| Crystal | System | Theory | Remark | Quadrupole coupling C_Q of ¹⁷O [MHz] | Field-gradient asymmetry η |
|---|---|---|---|---|---|
| amorphous InGaZnO₄ cooled from the melt at 270 K/ps | O atom (neighbours Ga at 1.78 Å (which has 3 O), Ga at 1.90 Å (4 O), In at 2.26 Å (5 O); 2.83 Å from the defect) at an O vacancy (charge +2; the missing O was bonded to 1 In, 1 Ga and 2 Zn; nearest metals In at 2.2 Å, Ga at 2.4 Å, Zn at 2.4 Å, Zn at 2.5 Å and In at 3.6 Å) | HSE06 on r2SCAN geometries | such values missed their lab check; a learned potential made the glass | 6.88 | 0.65 |